We ran rev-vdW-DF2 on r2SCAN+rVV10 geometries on single In atom on S-deficient freestanding monolayer 1H-MoS$_{2}$, one S atom removed from the top surface (remark: not checked against measurements) and found that its activation energy for passing through the sheet from above, starting from the landing site is 6.75 eV and its permeation barrier through the sheet from the lower side, relative to the adsorption site where the atom lands is 6.28 eV. When the reaction Ru(C6H6)(chd·H)* + H2 → Ru(chd·H)(H2)* + C6H6 (with the co-reactant's H-H bond parted) on amorphous Si3N4 with 4.3 NH2 and 4.3 NH per nm², carrying the product of N-H* + Ru(C6H6)(chd) → N-Ru(C6H6)(chd·H)* (lateral cell area 1.16 nm², under 10 Pa of gas) is calculated with transition-state theory on rev-vdW-DF2//r2SCAN+rVV10 (remark: not checked against measurements; a lower path may exist; its edge-sharing tetrahedra may be unusually reactive; one patch of a glass that a learned potential made; the precursor's own reaction is doubtful; the slab has a lower form), the E$_{a}$(from adsorbed state, 250 °C) in the Arrhenius rate law is 0.51 eV, the log k (base 10, k in s⁻¹) for the surface reaction from the adsorbed state at 250 °C is 6.4, the decadic logarithm of the reverse reaction rate constant, k in s⁻¹, at 250 °C is 6.1 and the log10 γ (γ = reaction probability per collision) at 250 °C is -6.2. When oxygen vacancy with 2 incorporated fluorine atoms near the interface of amorphous Al$_{2}$O$_{3}$ on amorphous InGaZn$_{4}$O$_{7}$ (5.2 Å into the a-Al$_{2}$O$_{3}$ from interface 1) is calculated with HISS (remark: one site in one model; includes a wider rearrangement of the stack; not checked against measurements), the binding energy against dissociation into 2 free F atoms (positive = bound), with charge 0 conserved is 12.32 eV. We ran r2SCAN+rVV10 on rev-vdW-DF2 geometries on an ordered monolayer of the aminosilane C15H35NSi (O-H* + R-SiMe2(NMe2) → O-SiMe2R* + HNMe2, R = undecyl) on hydroxylated α-Al$_{2}$O$_{3}$(0001) surface with 15.3 bridging OH groups per nm² (coverage 2.56 molecules nm⁻², 2 per surface cell) (remark: not checked against measurements) and found that its grafting energy per molecule from the vapour onto the ungrafted surface (favourable when negative) is -1.08 eV. When the reaction [BF$_{2}$(OH)(H$_{2}$O)](aq) ⇌ [BF$_{2}$(OH)$_{2}$]⁻(aq) + H⁺(aq) is calculated with ωB97M-V/SMD//B3LYP-D4 with 12 explicit outer waters (remark: this method missed its lab check; the method's mean absolute error on like measurements is 1.6 log units), the pKa value at 25 °C is 2.4 and the Δ$_{r}$G° at 25 °C is 13.9 kJ mol⁻¹. When Ir2 adsorbed on NH$_{2}$-terminated α-cristobalite SiO$_{2}$(101) with 4.9 groups per nm² (unreacted with the surface) is calculated with r2SCAN+rVV10 (remark: this method missed its lab check; may include a change of the surface itself; rests on an intact structure that is metastable against reacting with the surface; the surface is metastable, as it has a lower form), the energy of the heaped or upright form less the flat-lying form is 0.32 eV. When osmium on the zirconium site (Os$_\text{Zr}$) in monoclinic O$_{2}$Zr in No. 14 (overall spin moment 2 μB when the defect charge is 0, 1 μB when it is -1) is calculated with r2SCAN meta-GGA (remark: the host also self-traps holes; from an extrapolated curve; such barriers missed their lab check, and real ones can be far lower), the classical barrier for hole capture at charge state -1 (configuration-coordinate diagram) is 1.83 eV. We ran r2SCAN-D4//ωB97X-D3(BJ) on the gas-phase electron-impact dissociative ionization e + TaHCl$_{2}$ → TaCl$_{2}$⁺ + H + 2e (remark: not checked against measurements) and found that its 0 K thermochemical limit for the reaction is 10.74 eV.